gaseous MnCp(CO)2(PH3) (name: dicarbonyl(cyclopentadienyl)(phosphine)manganese) was studied in ωB97X-D3(BJ), where its Cp(centroid)–Mn–P equals 123 degrees.